DFT results

Crystal; Space group; Case; Method; Electron work function [eV]
Ti₃Cu₂(110); I4/mmm; slab thickness = 8.7 Å; BEEF-vdW; 4.30